DFT results

According to PBEsol (partly with r2SCAN force constants) + T-matrix and Boltzmann transport, a vacant Si lattice site in 4H-silicon carbide (4H, Si(k) site, q = +2, defect concentration 1×10²⁰ cm⁻³, free-carrier scattering neglected, directionally averaged) (remark: the same calculation in r2SCAN missed its lab check on dopants that give free carriers; the defect's scattering is probably a little low; the change in the bonds probably reaches beyond the atoms calculated; rough, as its electronic state depends on the k-points; a lower structure may have been missed; this charge state may not be the stable one; sensitive to a small gap between the defect's levels) has a lattice thermal conductivity at 200 K of 200 W/(m K), a lattice thermal conductivity at 400 K of 101 W/(m K) and a lattice thermal conductivity at 600 K of 72.9 W/(m K). According to r2SCAN + T-matrix and Boltzmann transport, a Mo atom occupying a Ga lattice site in zinc-blende gallium arsenide (space group F-43m, no. 216) (-1 charge state, 1 × 10²⁰ defects per cm³, excluding phonon scattering by free carriers) (remark: this method missed its lab check on dopants that give free carriers; the defect's scattering is probably a little low; the change in the bonds probably reaches beyond the atoms calculated) has a lattice thermal conductivity at 200 K of 53.7 W/(m K), a lattice thermal conductivity at 400 K of 26.6 W/(m K) and a lattice thermal conductivity at 600 K of 17.3 W/(m K). At the r2SCAN + T-matrix and Boltzmann transport level, a Pt atom occupying an Al lattice site in α-alumina (defects of charge +1 at 1×10²⁰ cm⁻³, no scattering by free electrons or holes, mean over crystal directions) (remark: this method missed its lab check on dopants that give free carriers; the defect's scattering is probably a little low) shows a lattice thermal conductivity at 200 K of 38.6 W/(m K), a lattice thermal conductivity at 400 K of 19.8 W/(m K) and a lattice thermal conductivity at 600 K of 13.9 W/(m K). According to r2SCAN + T-matrix and Boltzmann transport, a Ta atom occupying a Ga lattice site in indium gallium zinc oxide (ZnInGaO4) (space group R3m, no. 160) (ordered structure, charge state +2, phonon-carrier scattering neglected, defect concentration 1×10²⁰ cm⁻³, directionally averaged) (remark: this method missed its lab check on dopants that give free carriers; the defect's scattering is probably a little low; the real, disordered material conducts heat much less well) has a lattice thermal conductivity at 200 K of 31.5 W/(m K), a lattice thermal conductivity at 400 K of 14.7 W/(m K) and a lattice thermal conductivity at 600 K of 9.72 W/(m K). According to r2SCAN + T-matrix and Boltzmann transport, a N atom occupying an O lattice site in rock-salt magnesium oxide (charge state q = 0, spin S = 1/2, defect density 1×10²⁰ cm⁻³) (remark: this method missed its lab check; leaves out scattering by the defect's spin or reorientation; the change in the bonds probably reaches beyond the atoms calculated) has a lattice thermal conductivity at 200 K of 65.5 W/(m K), a lattice thermal conductivity at 400 K of 33.2 W/(m K) and a lattice thermal conductivity at 600 K of 21.6 W/(m K). According to PBEsol (partly with r2SCAN force constants) + T-matrix and Boltzmann transport, As on O's site in wurtzite ZnO (space group P63mc) (charge -1, no free-carrier scattering, 1e20 defects/cm³, averaged over directions) (remark: the same calculation in r2SCAN missed its lab check on dopants that give free carriers; the defect's scattering is probably a little low) has a lattice thermal conductivity at 200 K of 37.9 W/(m K), a lattice thermal conductivity at 400 K of 20.3 W/(m K) and a lattice thermal conductivity at 600 K of 13.6 W/(m K). At the PBEsol (partly with r2SCAN force constants) + T-matrix and Boltzmann transport level, a Si atom occupying a Sn lattice site in rutile tin dioxide (space group P42/mnm, no. 136) (charge state 0, defect concentration 1×10²⁰ cm⁻³, orientational average) (remark: the same calculation in r2SCAN missed its lab check) shows a lattice thermal conductivity at 200 K of 47.9 W/(m K), a lattice thermal conductivity at 400 K of 23.3 W/(m K) and a lattice thermal conductivity at 600 K of 15.3 W/(m K). At the PBEsol (partly with r2SCAN force constants) + T-matrix and Boltzmann transport level, a Si atom occupying a Ga lattice site in cubic gallium phosphide (+1 charge state, 1 × 10²⁰ defects per cm³, excluding phonon scattering by free carriers) (remark: the same calculation in r2SCAN missed its lab check on dopants that give free carriers; the defect's scattering is probably a little low) shows a lattice thermal conductivity at 200 K of 99.0 W/(m K), a lattice thermal conductivity at 400 K of 49.0 W/(m K) and a lattice thermal conductivity at 600 K of 31.4 W/(m K). According to HSE06 (partly with r2SCAN force constants) + T-matrix and Boltzmann transport, interstitial P in cubic BAs (space group F-43m) (charge -1, no free-carrier scattering, 1e20 defects/cm³) (remark: the same calculation in r2SCAN missed its lab check on dopants that give free carriers; from a small supercell, whose images affect the defect strongly) has a lattice thermal conductivity at 200 K of 198 W/(m K), a lattice thermal conductivity at 400 K of 112 W/(m K) and a lattice thermal conductivity at 600 K of 87.8 W/(m K). At the r2SCAN + T-matrix and Boltzmann transport level, B at an interstitial site in wurtzite aluminum nitride (space group P63mc, no. 186) (defects of charge +1 at 1×10²⁰ cm⁻³, no scattering by free electrons or holes, mean over crystal directions) (remark: this method missed its lab check on dopants that give free carriers; the defect's scattering is probably a little low) shows a lattice thermal conductivity at 200 K of 254 W/(m K), a lattice thermal conductivity at 400 K of 123 W/(m K) and a lattice thermal conductivity at 600 K of 85.4 W/(m K). According to r2SCAN + T-matrix and Boltzmann transport, an Al atom occupying a Ga lattice site in wurtzite gallium nitride (charge state 0, defect concentration 1×10²⁰ cm⁻³, orientational average) (remark: this method missed its lab check) has a lattice thermal conductivity at 200 K of 282 W/(m K), a lattice thermal conductivity at 400 K of 127 W/(m K) and a lattice thermal conductivity at 600 K of 84.0 W/(m K). At the r2SCAN + T-matrix and Boltzmann transport level, a C atom occupying a N lattice site in β-silicon nitride (isotropic average, 1 × 10²⁰ cm⁻³ defects of charge -1 at the N(2c) site on the C3 axis, excluding scattering by free carriers) (remark: this method missed its lab check on dopants that give free carriers; the defect's scattering is probably a little low; the change in the bonds probably reaches beyond the atoms calculated; this method makes the pure crystal's conductivity far too high) shows a lattice thermal conductivity at 200 K of 311 W/(m K), a lattice thermal conductivity at 400 K of 124 W/(m K) and a lattice thermal conductivity at 600 K of 75.9 W/(m K). At the PBEsol (partly with r2SCAN force constants) + T-matrix and Boltzmann transport level, a Ta atom occupying a Si lattice site in zinc-blende GeSi (ordered structure, charge state +1, off-center Ta resembling an interstitial–vacancy pair, free-carrier scattering neglected, defect concentration 1 × 10²⁰ cm⁻³) (remark: the same calculation in r2SCAN missed its lab check on dopants that give free carriers; from a small supercell, whose images affect the defect strongly; the real, disordered material conducts heat much less well; the force constants are rough) shows a lattice thermal conductivity at 200 K of 33.8 W/(m K), a lattice thermal conductivity at 400 K of 20.0 W/(m K) and a lattice thermal conductivity at 600 K of 15.4 W/(m K). At the r2SCAN + T-matrix and Boltzmann transport level, a F substitutional in diamond (carbon) (charge state q = 0, spin S = 1/2, defect density 1×10²⁰ cm⁻³) (remark: this method missed its lab check; leaves out scattering by the defect's spin or reorientation) shows a lattice thermal conductivity at 200 K of 1300 W/(m K), a lattice thermal conductivity at 400 K of 511 W/(m K) and a lattice thermal conductivity at 600 K of 422 W/(m K). According to PBEsol (partly with r2SCAN force constants) + T-matrix and Boltzmann transport, C at an interstitial site in zinc-blende boron phosphide (space group F-43m, no. 216) (net charge +1, 1 unpaired e⁻, 1E20 defects/cc, free-carrier scattering omitted) (remark: the same calculation in r2SCAN missed its lab check on dopants that give free carriers; leaves out scattering by the defect's spin or reorientation; from a small supercell, whose images affect the defect strongly) has a lattice thermal conductivity at 200 K of 291 W/(m K), a lattice thermal conductivity at 400 K of 135 W/(m K) and a lattice thermal conductivity at 600 K of 94.8 W/(m K). At the HSE06 (partly with r2SCAN force constants) + T-matrix and Boltzmann transport level, Si at an interstitial site in germanium-I (+2 charge state, 1 × 10²⁰ defects per cm³, excluding phonon scattering by free carriers) (remark: the same calculation in r2SCAN missed its lab check on dopants that give free carriers; from a small supercell, whose images affect the defect strongly) shows a lattice thermal conductivity at 200 K of 69.1 W/(m K), a lattice thermal conductivity at 400 K of 35.5 W/(m K) and a lattice thermal conductivity at 600 K of 24.3 W/(m K).